First-principles data

Calculations on a Ba5Bi2O10(001) slab [Cc] (terminated by half a plane of O over Ba and 2 O, from the bulk band edges) with r2SCAN yield an electron affinity of 1.3 eV. Calculations on a C6H8Ag2N4O6S(1-11) slab [P-1] (terminated by Ag (out of AgC2HSO) over HN (out of HNO), O, CN, O (out of HNO), C2HSO (out of AgC2HSO) and 2 H, from the bulk band edges) with HSE06 yield an electron affinity of 3.9 eV. With r2SCAN, we obtain for an As3Sr2Zn2(010) slab [C2/m] (terminated by As3Sr2Zn2 over As3Sr2Zn2, from the bulk band edges) an electron affinity of 2.9 eV. In experiments on MoO3 (Pnma), the electron affinity is 6.4 eV. With HSE06, we obtain for a MoO3(010) slab [Pc] (terminated by O over half a plane of O and O, from the bulk band edges) an electron affinity of 7.4 eV. Calculations on the (21-1) surface of GdY15O24 [C2] (ending in 3 O over 3 O, 3 O, 3 O and 6 Y, from the bulk band edges) with HSE06 yield an electron affinity of 1.2 eV. Calculations on an ordered Ta0.5Nb0.5O2(001) slab [C2/m] (terminated by O over Ta, from the bulk band edges) with r2SCAN yield an electron affinity of 5.1 eV. With r2SCAN, we obtain for a F2MnSr2Te2(201) slab [P-4m2] (terminated by Mn over Te, Sr, half a plane of F and Te, from the bulk band edges) an electron affinity of 2.2 eV. With r2SCAN+U, we obtain for the (101) surface of beta-VO(SO4) [Pnma] (ending in O over V, from the bulk band edges) an electron affinity of 5.9 eV. With r2SCAN, we obtain for a Mg3NSb(110) slab [Pm-3m] (terminated by half a plane of Mg over MgSbN, from the bulk band edges) an electron affinity of 1.9 eV. Calculations on a γ-ILiO3(110) slab (terminated by LiO over Li, from the bulk band edges) with HSE06 yield an electron affinity of 2.5 eV. With HSE06, we obtain for an orthorhombic AsCu3S4(010) slab (terminated by Cu2S2 over CuAsS2, from the bulk band edges) an electron affinity of 4.6 eV. With HSE06, we obtain for a SZr(103) slab [I4_1md] (terminated by Zr over SZr, from the bulk band edges) an electron affinity of 3.5 eV.